r2SCAN+rVV10 predicts that a short-circuited capacitor of wurtzite Al0.67Sc0.33N (0001) between a Mo(110) bottom electrode and a W(110) top electrode (8 cation planes thick, ordered alloy with zigzag chains of the rarer cation, bcc Mo and bcc W strained to fit the film, abrupt single-domain model, polarized away from the top interface, planes counted from the interface that the polarization points away from) (remark: not checked against measurements) has an out-of-plane polar cation-anion offset in cation plane 7 of 0.51 Å and an out-of-plane polar cation-anion offset in cation plane 8 of 0.55 Å. r2SCAN+rVV10 predicts that a short-circuited metal-insulator-metal stack (metal: W(110), insulator: wurtzite Al0.67Sc0.33N(0001)) (8 cation planes thick, ordered alloy with zigzag chains of the rarer cation, bcc W strained to fit the film, abrupt single-domain model, with 2/3 N added for each outermost cation at its top interface, polarized away from the top interface, planes counted from the interface that the polarization points away from) (remark: not checked against measurements; an electrode reconstructed) has an out-of-plane polar cation-anion offset in cation plane 7 of 0.49 Å and an out-of-plane polar cation-anion offset in cation plane 8 of 0.52 Å. r2SCAN+rVV10 predicts that a shorted capacitor of tetragonal (P4mm) PbTiO3 (001) between Au(001) electrodes (16 cation planes thick, ending in TiO2 below and PbO above, fcc Au strained to fit the film, abrupt single-domain model, polarized toward the top interface, reached by spontaneous reversal from the opposite polarity, planes counted from the interface that the polarization points away from) (remark: not checked against measurements; the electrode is strained by up to 5.7%) has an out-of-plane polar cation-anion offset in cation plane 7 of 0.28 Å, an out-of-plane polar cation-anion offset in cation plane 8 of 0.36 Å, an out-of-plane polar cation-anion offset in cation plane 9 of 0.28 Å, an out-of-plane polar cation-anion offset in cation plane 10 of 0.36 Å, an out-of-plane polar cation-anion offset in cation plane 11 of 0.28 Å and an out-of-plane polar cation-anion offset in cation plane 12 of 0.36 Å. r2SCAN+rVV10 predicts that a shorted metal-ferroelectric-metal structure of Pca2_1 Hf0.5Zr0.5O2(001) with N-terminated TiN(111) as top and bottom electrodes (8 cation planes thick, ordered alloy, rock-salt TiN strained to fit the film, abrupt single-domain model, polarization counted from cubic fluorite, with 1/2 O added and 1/2 H added for each outermost cation at its top interface, polarized away from the top interface, planes counted from the interface that the polarization points away from) (remark: not checked against measurements; an electrode reconstructed) has an out-of-plane polar cation-anion offset in cation plane 7 of 0.38 Å. r2SCAN+rVV10 predicts that a short-circuited metal-insulator-metal stack (metal: Ir(111), insulator: wurtzite Al0.86Sc0.14N(0001)) (8 cation planes thick, ordered alloy with zigzag chains of the rarer cation, fcc Ir strained to fit the film, abrupt single-domain model, planes counted from the interface that the polarization points away from) (remark: not checked against measurements) has an out-of-plane polar cation-anion offset in cation plane 7 of 0.57 Å and an out-of-plane polar cation-anion offset in cation plane 8 of 0.60 Å.